Computed values

r²SCAN run on Ca2PtAg (space group P21/m), (20-1) surface finished: surface energy = 0.68 J/m²
r2SCAN+rVV10 run on Cd3In2S6 (space group Cm), (010) surface finished: surface energy = 0.65 J/m²
r²SCAN run on Pr₃Co₁₃B₂ (space group P6/mmm, #191), (0001) slab finished: surface energy = 1.89 J/m²
r²SCAN run on NbN (space group P-62m), (10-11) surface finished: surface energy = 2.42 J/m²
r²SCAN run on monoclinic Ba₂BiTaO₆, (2 0 -1) slab finished: surface energy = 0.71 J/m²
r²SCAN run on Gd₂ReO₅ (space group P4/n, #85), (2 1 1) slab finished: surface energy = 1.07 J/m²
r²SCAN run on MnP-type NiGe, (1 1 1) slab, without spin polarization finished: surface energy = 1.43 J/m²
r2SCAN+rVV10 run on dimorphite (As₄S₃), (2 0 1) slab finished: surface energy = 0.17 J/m²
r²SCAN run on Sr₂InNbO₆ (space group P2₁/c, #14), (1 1 0) slab finished: surface energy = 1.23 J/m²
r²SCAN run on Sr2CaO3 (space group Fddd), (010) surface finished: surface energy = 0.64 J/m²
r²SCAN run on LiHf₂N₃ (space group Cmcm, #63), (1 1 0) slab finished: surface energy = 1.30 J/m²
r2SCAN+rVV10 run on Hf₂CuAl₃ (space group R-3m, #166), (10-14) slab finished: surface energy = 2.27 J/m²
r²SCAN run on Ni₂InO₄ (space group Fd-3m, #227), (1 0 0) slab finished: surface energy = 1.26 J/m²
r2SCAN+rVV10 run on Zr₂Zn (space group I4/mmm, #139), (1 0 7) slab finished: surface energy = 1.98 J/m²
r²SCAN run on Co2VSi (space group Fm-3m), (331) surface finished: surface energy = 2.63 J/m²
r²SCAN run on Ba₅In₆O₁₄ (space group Cmc2₁, #36), (1 1 0) slab finished: surface energy = 0.79 J/m²
r²SCAN run on La6CoHg2 (space group Amm2), (031) surface, no spin finished: surface energy = 0.78 J/m²
r²SCAN run on AgAl₃As₂Te₂ (space group Cm, #8), (0 0 1) slab finished: surface energy = 0.43 J/m²
r²SCAN run on YMgZn2 (space group Fm-3m), (110) surface finished: surface energy = 1.23 J/m²
r²SCAN run on LiMg₃Ga₃ (space group Cmcm, #63), (1 1 1) slab finished: surface energy = 0.72 J/m²
r²SCAN run on Li₂MgIn₈ (space group P4/mmm, #123), (1 1 3) slab finished: surface energy = 0.45 J/m²
r2SCAN+rVV10 run on TlBiSe₂ (space group R-3m, #166), (10-14) slab finished: surface energy = 0.38 J/m²
r²SCAN run on Mn3Fe3Ga2 (space group P-6m2), (20-21) surface finished: surface energy = 1.65 J/m²
r²SCAN run on Cu₅Zn₂Ge (space group I4/mmm, #139), (1 0 1) slab finished: surface energy = 1.40 J/m²
r2SCAN+rVV10 run on DyHCl₂ (space group P2₁/m, #11), (1 0 -2) slab finished: surface energy = 0.21 J/m²
r2SCAN+rVV10 run on Ca₃Se₂S (space group Cc, #9), (1 3 -3) slab finished: surface energy = 0.61 J/m²
r2SCAN+rVV10 run on L11 AgSbTe₂, (01-12) slab finished: surface energy = 0.41 J/m²
r²SCAN run on AgCu2AsTe4 (space group I-42m), (102) surface finished: surface energy = 0.28 J/m²
r2SCAN+rVV10 run on petzite Ag₃AuTe₂, (2 1 1) slab (remark: perhaps lowered by a distortion) finished: surface energy = 0.51 J/m²
r²SCAN run on Zr3Si2 (space group P4/mbm), (301) surface finished: surface energy = 2.16 J/m²
r²SCAN run on Fe13Pt3 (space group Amm2), (211) surface finished: surface energy = 2.31 J/m²
r²SCAN run on InTe2 (space group Cmcm), (010) surface finished: surface energy = 0.31 J/m²